First-principles data

Formula; Space group; Functional; Calculated band gap Eg [eV]
ordered Hf0.5Zr0.5C; P-6m2, #187; DFT (PBEsol); 0.00